DFT results

According to LAK on r2SCAN geometries, an O atom (bonded to 1 In and 3 Zn; 2.66 Å from the defect) at an O vacancy holding two H (charge +2; as one H on metal and a hydroxyl; the missing O was bonded to 1 Ga and 3 Zn; nearest metals Zn at 1.8 Å, Zn at 1.9 Å, Zn at 2.7 Å, Ga at 3.1 Å and In at 3.4 Å) in InGaZnO4 in the amorphous state (remark: such values missed their lab check; a learned potential made the glass; the sign means little, as η is near 1) has a ¹⁷O QCC (C_Q) of 1.73 MHz.